DFT results

tetragonal Hf₅Te₄ (I4/m), Mn(Hf) center (13-fold site), site fraction 1/15 / r2SCAN+rVV10 (remark: doubtful: it includes the strain energy of another functional's geometry) / ΔE_sub 1.06 eV
glaserite-type K₃YbV₂O₈, v(K)⁰ center (20-fold site), periodic cell with 28 atoms / optB86b-vdW+U+SOC (remark: 4f levels left out; 4f moments left out) / calculated energy gap between occupied and unoccupied states 0.000 eV
rhombohedral NiTeO₂ (R-3m), C(O) center, site fraction 1/16 / DFT-r2SCAN / a-axis lattice constant 3.132 Å / c 18.57 Å / average distance from the dopant site to its 4 nearest neighbors 2.030 Å / relative variation of the volume per atom -0.441 %
CsRbKCdF5 (Imm2) / DFT-r2SCAN / effective mass of electrons 0.52 m_0